Simulation summary

Task: estimate the r²SCAN result for the (-103) twin interface in monoclinic HfO2 (remark: a lower structure may exist; may depend on the cell's size).
Answer: radius of the largest interstitial hole, to the nearest nucleus 2.64 Å

Q: What does r²SCAN give for the (0001) twin boundary in WC-type TaN?
A: The radius of the largest interstitial hole, to the nearest nucleus is 1.84 Å.

Q: What does r²SCAN give for the Σ29 [001](520) STGB in FCC Al?
A: The radius of the largest interstitial hole, to the nearest nucleus is 2.36 Å.

Task: estimate the r²SCAN result for the Σ21 (4-21)[11-2] symmetric tilt grain boundary in fluorite CoSi2 (remark: may include another fault beside the boundary; a lower structure may exist; may depend on the cell's size).
Answer: radius of the largest interstitial hole, to the nearest nucleus 2.38 Å

Task: estimate the r²SCAN result for the asymmetric 24.2° tilt grain boundary about [0001], (8 -9 1 0)/(2 -1 -1 0) in hcp Ru.
Answer: radius of the largest interstitial hole, to the nearest nucleus 2.18 Å

Q: What does r²SCAN give for the Σ41 (540)[001] symmetric tilt grain boundary in fcc Ag (remark: a lower structure may exist; may depend on the cell's size)?
A: The radius of the largest interstitial hole, to the nearest nucleus is 2.35 Å.

Task: estimate the r²SCAN result for the Σ5 (210)[001] symmetric tilt grain boundary in CsCl-type IrAl.
Answer: radius of the largest interstitial hole, to the nearest nucleus 2.13 Å

Q: What does r²SCAN give for the Σ75 (7-51)[11-2] symmetric tilt grain boundary in rock-salt HfN?
A: The radius of the largest interstitial hole, to the nearest nucleus is 2.50 Å.

Q: What does r²SCAN give for the Ta grain boundary (bcc, Σ17, symmetric tilt, plane (530), axis [001])?
A: The radius of the largest interstitial hole, to the nearest nucleus is 2.10 Å.

Q: What does r²SCAN give for the Σ53 (6-41)[11-2] symmetric tilt grain boundary in bcc W?
A: The radius of the largest interstitial hole, to the nearest nucleus is 2.23 Å.

Q: What does r²SCAN give for the Sigma 57 (558)[1-10] symmetrical tilt GB in molybdenum with the bcc structure?
A: The radius of the largest interstitial hole, to the nearest nucleus is 2.09 Å.

Task: estimate the r²SCAN result for Σ3 (77-5)/(-1 -1 11)[1-10] asymmetric tilt grain boundary in fcc Au.
Answer: radius of the largest interstitial hole, to the nearest nucleus 2.21 Å

Q: What does r²SCAN give for the Rh-rich 1/2[1 -1 1](1 1 1) APB in CsCl-type RhAl?
A: The radius of the largest interstitial hole, to the nearest nucleus is 1.74 Å.

Task: estimate the r²SCAN result for the Σ33 (225)[1-10] symmetric tilt grain boundary in rock-salt MgO.
Answer: radius of the largest interstitial hole, to the nearest nucleus 2.45 Å

Task: estimate the r²SCAN result for the (321) twin grain boundary in C11b MoSi2.
Answer: radius of the largest interstitial hole, to the nearest nucleus 2.29 Å

Task: estimate the r²SCAN result for the TiN (B1) Σ3(441)/(225)[1-10] ATGB.
Answer: radius of the largest interstitial hole, to the nearest nucleus 2.01 Å

Q: What does r²SCAN give for the (10-14)[1-210] symmetric tilt grain boundary in AlB2-type TiB2?
A: The radius of the largest interstitial hole, to the nearest nucleus is 1.98 Å.

Q: What does r²SCAN give for Σ5 [001](210) symmetric tilt grain boundary in fcc Rh?
A: The radius of the largest interstitial hole, to the nearest nucleus is 2.20 Å.

Q: What does r²SCAN give for the Σ13(320)[001] STGB in bcc Nb?
A: The radius of the largest interstitial hole, to the nearest nucleus is 2.08 Å.

Q: What does r²SCAN give for the Σ11 (77-1)/(-5-57)[1-10] asymmetric tilt grain boundary in fcc Ir?
A: The radius of the largest interstitial hole, to the nearest nucleus is 2.13 Å.

Q: What does r²SCAN give for the Σ25 (710)[001] symmetric tilt grain boundary in diamond-cubic Si?
A: The radius of the largest interstitial hole, to the nearest nucleus is 2.76 Å.

Task: estimate the r²SCAN result for the Σ57 (445)[1-10] symmetric tilt grain boundary in CsCl-type NiAl.
Answer: radius of the largest interstitial hole, to the nearest nucleus 2.09 Å

Q: What does r²SCAN give for the Σ11 [1-10] asymmetric tilt boundary with (77-1)/(-5-57) boundary planes in FCC Cu (remark: a lower structure may exist; may depend on the cell's size)?
A: The radius of the largest interstitial hole, to the nearest nucleus is 2.05 Å.

Task: estimate the r²SCAN result for the asymmetric (1 -3 10)/(1 -1 -6) GB with 68° misorientation in Os2Al3-type Ru2Al3 (remark: a lower structure may exist).
Answer: radius of the largest interstitial hole, to the nearest nucleus 2.22 Å